| formula | space group | method | result |
|---|---|---|---|
| Sc2Ni2Ge | P4/mbm, #127 | r2SCAN | calculated band gap 0.0 eV |
| SrNi2 | P63/mmc, #194 | r2SCAN | density 6.65 g/cm³; cohesive energy 3.58 eV/atom; states at Fermi level 0.73 per eV per atom |
| RbInO2 | R-3m, #166 | an optimally tuned hybrid (PBE-based, with a spin-orbit correction) | calculated excess of the least direct gap over the band gap, by the optimally tuned hybrid 0.18 eV |
| YMgAu | P-62m, #189 | r2SCAN | energy of formation -0.7 eV per atom |